With r²SCAN+rVV10, we obtain for In2Te in P-3m1 a cell volume per atom of 30.3 Å^3/atom.
Calculations on Pd2Be in I4/mmm with r2SCAN meta-GGA yield a cell volume per atom of 12.4 Å^3/atom.